First-principles data

Calculations on hafnium nickel silicide (HfNi15Si4) (space group No. 123) with r2SCAN yield a (ρλ)_max (worst transport axis) of 44.2 ×10⁻¹⁶ Ω m². With r2SCAN, we obtain for the Y-Pt-In compound Y2PtIn3 (space group No. 25) a (ρλ)_max (worst transport axis) of 40.9 ×10⁻¹⁶ Ω m². With r2SCAN, we obtain for cerium copper silicide (CeCuSi) (space group No. 194) a (ρλ)_max (worst transport axis) of 124 ×10⁻¹⁶ Ω m² and a degree of spin polarization of the current of -1 %. Calculations on cobalt gallium germanide (Co2GaGe) (space group No. 123) with r2SCAN yield a (ρλ)_max (worst transport axis) of 12.6 ×10⁻¹⁶ Ω m² and a degree of spin polarization of the current of 53 %. Calculations on erbium rhodium germanide (Er2Rh3Ge5) (space group No. 15) with r2SCAN yield a (ρλ)_max (worst transport axis) of 39.6 ×10⁻¹⁶ Ω m². Calculations on the Pd-Au-Al compound Pd6AuAl2 (space group No. 12) with r2SCAN yield a (ρλ)_max (worst transport axis) of 17.6 ×10⁻¹⁶ Ω m². Calculations on the La-Cu-Zn compound LaCu9Zn2 (space group No. 141) with r2SCAN yield a (ρλ)_max (worst transport axis) of 17.3 ×10⁻¹⁶ Ω m². Calculations on gadolinium nickel silicide (GdNiSi2) (space group No. 63) with r2SCAN yield a (ρλ)_max (worst transport axis) of 24.0 ×10⁻¹⁶ Ω m². Calculations on the Pd-In-Bi compound Pd6In2Bi (space group No. 189) with r2SCAN yield a (ρλ)_max (worst transport axis) of 15.7 ×10⁻¹⁶ Ω m². Calculations on the La-Sc-Cu-Ga compound LaSc2Cu2Ga2 (space group No. 166) with r2SCAN yield a (ρλ)_max (worst transport axis) of 37.8 ×10⁻¹⁶ Ω m². Calculations on nickel palladium sulfide (NiPd2S2) (space group No. 72) with r2SCAN yield a (ρλ)_max (worst transport axis) of 16.6 ×10⁻¹⁶ Ω m². Calculations on the V-Rh-Zn-Ga compound VRh4Zn2Ga (space group No. 123) with r2SCAN yield a (ρλ)_max (worst transport axis) of 25.8 ×10⁻¹⁶ Ω m². Calculations on BaSr (space group P63/mmc) with r2SCAN yield a (ρλ)_max (worst transport axis) of 612 ×10⁻¹⁶ Ω m². With r2SCAN, we obtain for the Ta-Ru-Rh compound Ta2Ru5Rh (space group No. 55) a (ρλ)_max (worst transport axis) of 7.71 ×10⁻¹⁶ Ω m². Calculations on scandium gallium nitride (Sc3GaN) (space group No. 63) with r2SCAN yield a (ρλ)_max (worst transport axis) of 168 ×10⁻¹⁶ Ω m². Calculations on the Mg-In-Sn compound MgIn5Sn (space group No. 123) with r2SCAN yield a (ρλ)_max (worst transport axis) of 11.0 ×10⁻¹⁶ Ω m². With r2SCAN, we obtain for the Y-Pd-Cu compound Y3Pd2Cu4 (space group No. 12) a (ρλ)_max (worst transport axis) of 17.3 ×10⁻¹⁶ Ω m². With r2SCAN, we obtain for the La-Zr-Co compound LaZr2Co9 (space group No. 166) a (ρλ)_max (worst transport axis) of 18.9 ×10⁻¹⁶ Ω m² and a degree of spin polarization of the current of 48 %. Calculations on the La-Mg compound La4Mg (space group No. 139) with r2SCAN yield a (ρλ)_max (worst transport axis) of 34.5 ×10⁻¹⁶ Ω m² and a degree of spin polarization of the current of -11 %. With r2SCAN, we obtain for rhodium tantalum sulfide (RhTa3S6) (space group No. 182) a (ρλ)_max (worst transport axis) of 57.7 ×10⁻¹⁶ Ω m². Calculations on strontium tungsten nitride (Sr2WN3) (space group No. 15) with r2SCAN yield a (ρλ)_max (worst transport axis) of 370 ×10⁻¹⁶ Ω m². With r2SCAN, we obtain for the La-Ni-Al compound LaNiAl2 (space group No. 63) a (ρλ)_max (worst transport axis) of 22.3 ×10⁻¹⁶ Ω m². Calculations on the Ba-Au-Sn compound BaAu6Sn2 (space group No. 123) with r2SCAN yield a (ρλ)_max (worst transport axis) of 21.1 ×10⁻¹⁶ Ω m². With r2SCAN, we obtain for calcium palladium boride (CaPd4B) (space group No. 62) a (ρλ)_max (worst transport axis) of 31.0 ×10⁻¹⁶ Ω m².